At the r2SCAN+rVV10 level, the monoclinic ordered AgInSe₁.₅S₀.₅ (201̄) surface (C2, no. 5) (Ag-terminated, with S beneath, from the bulk band edges) shows an ionization energy of 5.74 eV. According to HSE, the tetragonal CuZn₂AlSe₄ (110) surface (I4̄2m, no. 121) (CuAlSe₂-terminated, with Zn₂Se₂ beneath, from the bulk band edges) has an ionization energy of 5.95 eV.